Simulation summary

Q: What does PBE0-D3(BJ)//ωB97X-D3(BJ) give for an intermediate of the gas-phase ligand exchange AlH(CH3CH(CH3)O)(CH3) + BH3 → AlH2(CH3CH(CH3)O) + BH2CH3 (singlet, with both the old and the new bonds) (remark: not checked against measurements)?
A: The ΔH(298 K) relative to separated reactants is -138.5 kJ/mol.

Task: estimate the HSE06 on r2SCAN+rVV10 geometries result for a substrate-free (0001) slab of 4 cation planes cut from hexagonal La2O3 (space group P-3m1) (indexed on a 3.9 × 3.9 × 6.1 Å cell, 2×2 cell, with 1 H2O taken up on each face per 53 Å² cell) (remark: the same calculation in r2SCAN+rVV10 missed its lab check; it may have no barrier to the lower form; only metastable).
Answer: surface formation energy (mean of both faces, relative to the crystal and free H2O at 0 K) 0.47 J/m² and average adsorption energy E_ads per H2O molecule, referenced to the clean slab (negative if favourable) -0.833 eV